[r2SCAN with spin–orbit coupling] Zn2(SeO4)(TeO3) [P21]: magnitude of the valence-band spin splitting = 6 meV, spin-splitting parameter α of the valence band = 0.09 eV Å, spin-orbit-induced spin splitting in the conduction band = 23 meV, conduction-band spin-splitting constant α = 0.23 eV Å
[r2SCAN+U+rVV10] (NH4)2CrCl5·H2O [Pnma]: energy offset ΔE to the next same-spin valence band = 0.00 eV